Relaxed structures from a DFT study of SiF3CH3 adsorbed on Si-terminated Mo5Si3(110)

They can include metastable forms and reference structures, such as a clean host or a free molecule. Learned potentials proposed many of the starting structures, and made any amorphous part.

A slab (CF3H3Mo30Si25), relaxed in rev-vdW-DF2 with the first 21 atoms held:
62
Lattice="10.0396 0 0 -0.743 10.012 0 0 0 25" pbc="T T F"
Si 9.141 0.834 6
Si 7.344 2.503 6
Si 5.547 4.172 6
Si 3.75 5.84 6
Si 1.953 7.509 6
Si 0.156 9.178 6
Mo 6.842 0.161 7.01
Mo 1.4 1.508 7.01
Mo 3.248 3.498 7.01
Mo 7.846 4.845 7.01
Mo -0.346 6.835 7.01
Mo 4.251 8.183 7.01
Si 4.121 0.834 7.129
Si 0.527 4.172 7.129
Si 6.973 7.509 7.129
Mo 8.93 2.409 8.058
Mo 5.758 2.597 8.058
Mo 5.335 5.746 8.058
Mo 2.164 5.935 8.058
Mo 1.741 9.083 8.058
Mo 8.61 9.272 8.058
Mo 5.002 0.016 9.433
Si 0.776 0.836 9.377
Si 7.466 0.832 9.377
Mo 3.24 1.652 9.433
Mo 1.408 3.353 9.432
Si 3.871 4.171 9.377
Si 7.222 4.174 9.376
Mo -0.354 4.989 9.432
Mo 7.854 6.691 9.433
Si 0.279 7.507 9.376
Si 3.628 7.51 9.377
Mo 6.091 8.326 9.433
Mo 8.945 2.425 10.724
Mo 5.738 2.578 10.718
Mo 5.354 5.763 10.725
Mo 2.149 5.917 10.723
Mo 1.759 9.103 10.723
Mo 8.593 9.253 10.723
Mo 6.84 0.158 11.736
Mo 1.401 1.509 11.737
Mo 3.247 3.495 11.735
Mo 7.846 4.846 11.735
Mo -0.346 6.836 11.732
Mo 4.254 8.185 11.735
Si 0.526 4.17 11.843
Si 4.12 0.835 11.853
Si 6.973 7.508 11.852
Si 7.336 2.499 12.746
Si 9.14 0.833 12.753
Si 5.546 4.166 12.754
Si 3.753 5.841 12.753
Si 1.954 7.511 12.752
Si 0.155 9.178 12.755
H 1.491 4.724 14.832
F 8.518 5.508 15.256
F 9.102 3.049 15.67
C 1.196 4.911 15.875
Si 9.456 4.541 16.11
H 1.411 5.963 16.112
H 1.812 4.274 16.526
F 9.008 4.692 17.628

A slab (CF3H3Mo30Si25), relaxed in rev-vdW-DF2 with the first 21 atoms held:
62
Lattice="10.0396 0 0 -0.743 10.012 0 0 0 25" pbc="T T F"
Si 9.141 0.834 6
Si 7.344 2.503 6
Si 5.547 4.172 6
Si 3.75 5.84 6
Si 1.953 7.509 6
Si 0.156 9.178 6
Mo 6.842 0.161 7.01
Mo 1.4 1.508 7.01
Mo 3.248 3.498 7.01
Mo 7.846 4.845 7.01
Mo -0.346 6.835 7.01
Mo 4.251 8.183 7.01
Si 4.121 0.834 7.129
Si 0.527 4.172 7.129
Si 6.973 7.509 7.129
Mo 8.93 2.409 8.058
Mo 5.758 2.597 8.058
Mo 5.335 5.746 8.058
Mo 2.164 5.935 8.058
Mo 1.741 9.083 8.058
Mo 8.61 9.272 8.058
Mo 5.002 0.017 9.433
Si 0.776 0.836 9.377
Si 7.466 0.833 9.378
Mo 3.241 1.652 9.433
Mo 1.408 3.354 9.432
Si 3.872 4.17 9.377
Si 7.222 4.172 9.376
Mo -0.354 4.989 9.432
Mo 7.853 6.691 9.432
Si 0.279 7.508 9.376
Si 3.627 7.511 9.378
Mo 6.091 8.327 9.433
Mo 8.947 2.427 10.724
Mo 5.741 2.58 10.724
Mo 5.353 5.764 10.721
Mo 2.147 5.916 10.724
Mo 1.758 9.102 10.724
Mo 8.593 9.253 10.722
Mo 6.84 0.159 11.737
Mo 1.403 1.51 11.735
Mo 3.246 3.495 11.735
Mo 7.848 4.848 11.733
Mo -0.349 6.833 11.733
Mo 4.254 8.185 11.737
Si 0.527 4.172 11.85
Si 6.972 7.509 11.849
Si 4.121 0.834 11.852
Si 9.142 0.833 12.751
Si 7.344 2.504 12.751
Si 5.547 4.173 12.755
Si 3.751 5.84 12.751
Si 1.952 7.509 12.751
Si 0.154 9.177 12.755
H 8.464 6.127 14.833
F 9.602 3.298 15.403
F 1.326 5.152 15.392
C 8.677 5.946 15.898
Si -0.039 4.688 16.074
H 7.751 5.605 16.384
H 8.983 6.897 16.356
F 0.294 4.381 17.6

A slab (CF3H3Mo30Si25), relaxed in rev-vdW-DF2 with the first 21 atoms held:
62
Lattice="10.0396 0 0 -0.743 10.012 0 0 0 25" pbc="T T F"
Si 9.141 0.834 6
Si 7.344 2.503 6
Si 5.547 4.172 6
Si 3.75 5.84 6
Si 1.953 7.509 6
Si 0.156 9.178 6
Mo 6.842 0.161 7.01
Mo 1.4 1.508 7.01
Mo 3.248 3.498 7.01
Mo 7.846 4.845 7.01
Mo -0.346 6.835 7.01
Mo 4.251 8.183 7.01
Si 4.121 0.834 7.129
Si 0.527 4.172 7.129
Si 6.973 7.509 7.129
Mo 8.93 2.409 8.058
Mo 5.758 2.597 8.058
Mo 5.335 5.746 8.058
Mo 2.164 5.935 8.058
Mo 1.741 9.083 8.058
Mo 8.61 9.272 8.058
Mo 5.002 0.016 9.432
Si 0.776 0.836 9.378
Si 7.468 0.833 9.376
Mo 3.24 1.652 9.433
Mo 1.408 3.354 9.433
Si 3.872 4.17 9.378
Si 7.222 4.173 9.377
Mo -0.353 4.989 9.433
Mo 7.853 6.691 9.432
Si 0.278 7.507 9.377
Si 3.627 7.509 9.376
Mo 6.092 8.327 9.432
Mo 8.946 2.427 10.724
Mo 5.742 2.579 10.721
Mo 5.353 5.764 10.724
Mo 2.147 5.917 10.724
Mo 1.759 9.101 10.721
Mo 8.593 9.253 10.724
Mo 6.839 0.158 11.733
Mo 1.403 1.51 11.737
Mo 3.246 3.496 11.737
Mo 7.848 4.848 11.735
Mo -0.348 6.832 11.735
Mo 4.254 8.186 11.733
Si 4.121 0.835 11.85
Si 6.973 7.509 11.849
Si 0.527 4.172 11.852
Si 9.14 0.834 12.751
Si 7.342 2.502 12.755
Si 5.547 4.17 12.751
Si 3.75 5.841 12.751
Si 1.953 7.511 12.755
Si 0.157 9.177 12.751
H 4.904 9.437 14.833
F 6.051 6.607 15.398
F 7.805 8.471 15.388
C 5.114 9.249 15.898
Si 6.443 7.999 16.071
H 6.154 0.187 16.365
H 4.187 8.899 16.375
F 6.78 7.691 17.596

A slab (CF3H3Mo30Si25), relaxed in rev-vdW-DF2 with the first 21 atoms held:
62
Lattice="10.0396 0 0 -0.743 10.012 0 0 0 25" pbc="T T F"
Si 9.141 0.834 6
Si 7.344 2.503 6
Si 5.547 4.172 6
Si 3.75 5.84 6
Si 1.953 7.509 6
Si 0.156 9.178 6
Mo 6.842 0.161 7.01
Mo 1.4 1.508 7.01
Mo 3.248 3.498 7.01
Mo 7.846 4.845 7.01
Mo -0.346 6.835 7.01
Mo 4.251 8.183 7.01
Si 4.121 0.834 7.129
Si 0.527 4.172 7.129
Si 6.973 7.509 7.129
Mo 8.93 2.409 8.058
Mo 5.758 2.597 8.058
Mo 5.335 5.746 8.058
Mo 2.164 5.935 8.058
Mo 1.741 9.083 8.058
Mo 8.61 9.272 8.058
Mo 5.002 0.016 9.433
Si 0.776 0.836 9.377
Si 7.466 0.832 9.377
Mo 3.24 1.652 9.433
Mo 1.408 3.353 9.432
Si 3.871 4.171 9.377
Si 7.222 4.174 9.376
Mo -0.354 4.99 9.432
Mo 7.854 6.691 9.433
Si 0.279 7.507 9.376
Si 3.628 7.51 9.377
Mo 6.091 8.326 9.433
Mo 8.945 2.425 10.724
Mo 5.738 2.578 10.718
Mo 5.353 5.763 10.725
Mo 2.149 5.918 10.723
Mo 1.759 9.103 10.723
Mo 8.593 9.253 10.723
Mo 6.841 0.158 11.736
Mo 1.401 1.509 11.737
Mo 3.247 3.496 11.735
Mo 7.846 4.846 11.734
Mo -0.346 6.836 11.732
Mo 4.254 8.185 11.735
Si 0.526 4.171 11.843
Si 4.12 0.835 11.853
Si 6.973 7.508 11.852
Si 7.337 2.5 12.746
Si 9.14 0.834 12.754
Si 5.547 4.166 12.755
Si 3.752 5.841 12.753
Si 1.954 7.511 12.752
Si 0.156 9.178 12.755
H 1.486 4.723 14.834
F 8.536 5.598 15.238
F 9.044 3.125 15.675
C 1.192 4.924 15.876
Si 9.441 4.61 16.104
H 1.439 5.969 16.109
H 1.785 4.271 16.532
F 8.989 4.788 17.619
